HSE06 on r2SCAN geometries predicts that an O atom (bonded to 1 In and 2 Ga; 2.77 Å from the defect) at an O vacancy holding two H (charge 0; as two H on metals; the missing O was bonded to 1 In, 1 Ga and 1 Zn; nearest metals Ga at 1.8 Å, Zn at 2.2 Å, In at 2.3 Å, Zn at 2.8 Å and Ga at 3.6 Å) in amorphous InGaZnO4 (remark: such values missed their lab check; a learned potential made the glass; includes a lasting rearrangement of the glass) has a NQCC C_Q for ¹⁷O of 5.01 MHz.
HSE06 on r2SCAN geometries predicts that an O atom (bonded to 1 In and 2 Ga; 2.74 Å from the defect) at interstitial H (charge -1; as H on metal; nearest metals Ga at 1.8 Å, In at 1.9 Å, In at 2.7 Å, Ga at 2.9 Å and Ga at 3.4 Å) in amorphous In-Ga oxide (In:Ga = 1:2) (remark: such values missed their lab check; a learned potential made the glass; usually not the lowest form at this charge) has a NQCC C_Q for ¹⁷O of 3.53 MHz.
HSE06 on r2SCAN geometries predicts that an O atom (bonded to 2 In and 2 Ga; 3.81 Å from the defect) at an O vacancy holding one H (charge +1; as H on metal; the missing O was bonded to 4 In; nearest metals In at 2.1 Å, In at 2.3 Å, In at 2.3 Å, In at 2.5 Å and Ga at 3.5 Å) in amorphous oxide with a metal composition of In:Ga:Zn = 3:1:2 (remark: such values missed their lab check; a learned potential made the glass) has a NQCC C_Q for ¹⁷O of 3.88 MHz.
DFT-r2SCAN gives an O atom (bonded to 2 In and 1 Zn at 1.93 to 2.12 Å) in amorphous In-Ga-Zn oxide (In:Ga:Zn = 1:3:2) (defect-free, quenched sample 3) (remark: such values missed their lab check; a learned potential made the glass) a NQCC C_Q for ¹⁷O of 4.90 MHz and a η_Q of 0.03.
DFT-r2SCAN gives an O atom (neighbours Ga at 1.89 Å (which has 5 O), Ga at 1.92 Å (5 O), In at 2.13 Å (5 O); 2.59 Å from the defect) at an O vacancy holding one H (charge +1; as H on metal; the missing O was bonded to 3 In and 1 Ga; nearest metals Ga at 2.1 Å, In at 2.2 Å, In at 2.3 Å, In at 2.6 Å and Zn at 3.6 Å) in amorphous oxide with a metal composition of In:Ga:Zn = 3:2:1 (remark: such values missed their lab check; a learned potential made the glass; the sign means little, as η is near 1) a NQCC C_Q for ¹⁷O of -4.77 MHz and a η_Q of 0.97.
HSE06 on r2SCAN geometries gives an O atom (bonded to 1 In, 1 Ga and 2 Zn; to 1 Ga and 2 Zn without the defect; 3.72 Å from the defect) at interstitial H (charge +1; as a hydroxyl; nearest metals Zn at 2.3 Å, Zn at 2.6 Å, Zn at 2.6 Å, In at 2.7 Å and In at 2.8 Å) in amorphous oxide with a metal composition of In:Ga:Zn = 1:1:2 (remark: such values missed their lab check; a learned potential made the glass) a NQCC C_Q for ¹⁷O of -2.86 MHz.
DFT-r2SCAN predicts that an O atom (bonded to 3 In; 2.85 Å from the defect) at an O vacancy holding one H (charge +1; as H on metal; the missing O was bonded to 3 In; nearest metals In at 2.0 Å, In at 2.2 Å, In at 2.5 Å, In at 3.2 Å and In at 3.7 Å) in amorphous In2O3 (remark: such values missed their lab check; a learned potential made the glass) has a NQCC C_Q for ¹⁷O of 4.27 MHz and a η_Q of 0.84.
LAK on r2SCAN geometries gives an O atom (bonded to 3 In and 1 Zn; 3.27 Å from the defect) at an O vacancy holding one H (charge +1; as H on metal; the missing O was bonded to 2 In and 1 Ga; nearest metals In at 2.1 Å, In at 2.1 Å, Ga at 2.8 Å, Zn at 3.7 Å and Ga at 3.9 Å) in amorphous oxide with a metal composition of In:Ga:Zn = 2:1:1 (remark: such values missed their lab check; a learned potential made the glass; includes a lasting rearrangement of the glass) a NQCC C_Q for ¹⁷O of 2.57 MHz.
HSE06 on r2SCAN geometries gives an O atom (bonded to 2 In, 1 Ga and 1 Zn; 2.78 Å from the defect) at interstitial H (charge +1; as a hydroxyl; nearest metals Ga at 2.3 Å, Zn at 2.6 Å, Ga at 2.9 Å, In at 3.1 Å and Ga at 3.2 Å) in amorphous oxide with a metal composition of In:Ga:Zn = 2:2:1 (remark: such values missed their lab check; a learned potential made the glass; includes a lasting rearrangement of the glass) a NQCC C_Q for ¹⁷O of 3.62 MHz.
LAK on r2SCAN geometries predicts that an O atom (bonded to 3 Ga at 1.82 to 1.92 Å) in amorphous Ga-Zn mixed oxide with a molar Ga-to-Zn ratio of 5:1 (pristine structure from quench run 2) (remark: such values missed their lab check; a learned potential made the glass) has a NQCC C_Q for ¹⁷O of 4.00 MHz.
r2SCAN with semicore states predicts that an O atom (bonded to 2 In and 2 Zn at 1.96 to 2.20 Å) in amorphous In-Ga-Zn oxide (In:Ga:Zn = 1:1:4) (defect-free, quenched sample 3) (remark: such values missed their lab check; a learned potential made the glass) has a NQCC C_Q for ¹⁷O of -2.57 MHz.
LAK on r2SCAN geometries gives an O atom (bonded to 2 In and 1 Ga; 2.84 Å from the defect) at an O vacancy holding one H (charge +1; as H on metal; the missing O was bonded to 1 In and 3 Ga; nearest metals Ga at 2.0 Å, In at 2.3 Å, Ga at 2.4 Å, Ga at 2.9 Å and In at 3.6 Å) in amorphous In-Ga mixed oxide with a molar In-to-Ga ratio of 1:5 (remark: such values missed their lab check; a learned potential made the glass) a NQCC C_Q for ¹⁷O of 4.42 MHz.
LAK on r2SCAN geometries predicts that an O atom (neighbours In at 2.04 Å (which has 6 O), In at 2.06 Å (5 O), In at 2.07 Å (3 O); 3.63 Å from the defect) at an O vacancy (charge 0; the missing O was bonded to 4 In; nearest metals In at 1.8 Å, In at 2.2 Å, In at 2.3 Å, In at 2.4 Å and Ga at 3.6 Å) in amorphous In-Ga mixed oxide with a molar In-to-Ga ratio of 3:1 (remark: such values missed their lab check; a learned potential made the glass) has a NQCC C_Q for ¹⁷O of 4.31 MHz and a η_Q of 0.64.
LAK on r2SCAN geometries gives an O atom (bonded to 1 In and 3 Zn; 3.05 Å from the defect) at an O vacancy holding one H (charge +1; as H on metal; the missing O was bonded to 3 In and 1 Zn; nearest metals Zn at 1.9 Å, In at 2.2 Å, In at 2.6 Å, In at 2.7 Å and Zn at 2.7 Å) in amorphous In-Zn mixed oxide with a molar In-to-Zn ratio of 1:1 (remark: such values missed their lab check; a learned potential made the glass) a NQCC C_Q for ¹⁷O of 4.01 MHz.
DFT-r2SCAN predicts that an O atom (bonded to 2 In and 2 Zn; to 2 In, 1 Ga and 1 Zn without the defect; 2.80 Å from the defect) at an O vacancy holding one H (charge -1; as H on metal; the missing O was bonded to 2 Ga and 1 Zn; nearest metals Zn at 1.7 Å, Ga at 1.8 Å, Ga at 2.6 Å, Zn at 2.9 Å and In at 3.2 Å) in amorphous oxide with a metal composition of In:Ga:Zn = 2:1:2 (remark: such values missed their lab check; a learned potential made the glass; it may ionize in a larger cell; metals trap two of the electrons, and in HSE06 such forms are almost never as stable as charge +1; includes a lasting rearrangement of the glass) has a NQCC C_Q for ¹⁷O of 1.89 MHz and a η_Q of 0.37.
DFT-r2SCAN predicts that an O atom (bonded to 1 In, 1 Ga and 1 Zn; 2.27 Å from the defect) at an O vacancy holding one H (charge -1; as H on metal; the missing O was bonded to 2 In and 1 Ga; nearest metals Ga at 1.6 Å, In at 1.9 Å, In at 2.3 Å, In at 3.2 Å and Zn at 3.3 Å) in amorphous oxide with a metal composition of In:Ga:Zn = 1:2:1 (remark: such values missed their lab check; a learned potential made the glass; metals trap two of the electrons, and in HSE06 such forms are almost never as stable as charge +1) has a NQCC C_Q for ¹⁷O of 5.32 MHz and a η_Q of 0.67.
DFT-r2SCAN predicts that an O atom (bonded to 2 In and 1 Ga; 3.39 Å from the defect) at interstitial H (charge -1; as H on metal; nearest metals In at 1.8 Å, In at 2.2 Å, Zn at 2.4 Å, In at 2.5 Å and In at 3.1 Å) in amorphous In-Ga-Zn oxide (In:Ga:Zn = 4:2:3) (remark: such values missed their lab check; a learned potential made the glass; usually not the lowest form at this charge) has a NQCC C_Q for ¹⁷O of 4.43 MHz and a η_Q of 0.69.
HSE06 on r2SCAN geometries gives an O atom (bonded to 1 In and 3 Ga; 3.04 Å from the defect) at an O vacancy (charge 0; the missing O was bonded to 1 In and 2 Ga; nearest metals Ga at 1.7 Å, Ga at 1.7 Å, In at 2.5 Å, In at 2.9 Å and Ga at 3.2 Å) in amorphous In-Ga oxide (In:Ga = 1:1) (remark: such values missed their lab check; a learned potential made the glass) a NQCC C_Q for ¹⁷O of 3.85 MHz.
DFT-r2SCAN gives an O atom (bonded to 1 Ga and 2 Zn; 2.73 Å from the defect) at an O vacancy holding one H (charge -1; as H on metal; the missing O was bonded to 2 Ga and 2 Zn; nearest metals Ga at 1.8 Å, Ga at 2.2 Å, Zn at 2.4 Å, Zn at 2.6 Å and Zn at 2.9 Å) in amorphous oxide with a metal composition of In:Ga:Zn = 1:3:6 (remark: such values missed their lab check; a learned potential made the glass; metals trap two of the electrons, and in HSE06 such forms are almost never as stable as charge +1) a NQCC C_Q for ¹⁷O of 5.51 MHz and a η_Q of 0.34.
LAK on r2SCAN geometries predicts that an O atom (bonded to 2 In and 2 Zn at 2.03 to 2.18 Å) in amorphous oxide with a metal composition of In:Ga:Zn = 5:1:6 (pristine structure from quench run 3) (remark: such values missed their lab check; a learned potential made the glass) has a NQCC C_Q for ¹⁷O of 2.89 MHz.
LAK on r2SCAN geometries predicts that an O atom (bonded to 4 In; to 3 In without the defect; 2.73 Å from the defect) at an O vacancy (charge 0; the missing O was bonded to 4 In; nearest metals In at 1.8 Å, In at 2.0 Å, In at 2.8 Å, In at 2.8 Å and In at 3.7 Å) in amorphous In-Zn oxide (In:Zn = 5:1) (remark: such values missed their lab check; a learned potential made the glass; the structure isn't a minimum in HSE06; it may ionize in a larger cell; includes a lasting rearrangement of the glass; the sign means little, as η is near 1) has a NQCC C_Q for ¹⁷O of 3.89 MHz.
DFT-r2SCAN gives an O atom (of a hydroxyl; neighbours Zn at 1.95 Å (which has 4 O), Zn at 1.98 Å (4 O), In at 2.28 Å (4 O); H at 1.030 Å; 1.03 Å from the defect) at interstitial H (charge -1; as a hydroxyl; nearest metals Zn at 2.3 Å, Zn at 2.3 Å, Zn at 2.4 Å, Zn at 2.5 Å and Zn at 2.7 Å) in amorphous In-Zn mixed oxide with a molar In-to-Zn ratio of 1:3 (remark: such values missed their lab check; a learned potential made the glass; it may ionize in a larger cell; metals trap two of the electrons, and in HSE06 such forms are almost never as stable as charge +1; includes a lasting rearrangement of the glass) a NQCC C_Q for ¹⁷O of -3.21 MHz and a η_Q of 0.07.
HSE06 on r2SCAN geometries gives an O atom (bonded to 2 In, 1 Ga and 1 Zn; 2.85 Å from the defect) at an O vacancy holding two H (charge +2; as one H on metal and a hydroxyl; the missing O was bonded to 1 In and 3 Zn; nearest metals Zn at 1.7 Å, Zn at 2.2 Å, Zn at 2.2 Å, In at 2.5 Å and Zn at 3.0 Å) in amorphous oxide with a metal composition of In:Ga:Zn = 2:1:3 (remark: such values missed their lab check; a learned potential made the glass) a NQCC C_Q for ¹⁷O of 1.45 MHz.
DFT-r2SCAN gives an O atom (bonded to 2 In and 1 Ga; 3.20 Å from the defect) at interstitial H (charge -1; as H on metal; nearest metals In at 1.8 Å, Ga at 1.9 Å, In at 2.8 Å, In at 3.0 Å and In at 3.2 Å) in amorphous oxide with a metal composition of In:Ga:Zn = 3:1:1 (remark: such values missed their lab check; a learned potential made the glass; usually not the lowest form at this charge) a NQCC C_Q for ¹⁷O of 4.05 MHz and a η_Q of 0.51.